First-principles data

Crystal & Symmetry & Case & Theory & Remark & d$_{min}$(Ir–Ir) [Å] \\
\hline
Ir-Pt-Ag compound IrPt$_{11}$Ag$_4$ & Amm2 & closely spaced dopants & DFT-r2SCAN & - & 2.674 \\
Ta4Co7IrAl4 & Immm & close pair & DFT-r2SCAN & - & 2.963 \\
Fe-Ir compound Fe$_{25}$Ir$_2$ & Immm & closely spaced dopants & DFT-PBEsol & doubtful & 2.562 \\
Co5IrPd6 & Cm & far pair & DFT-r2SCAN & - & 6.412 \\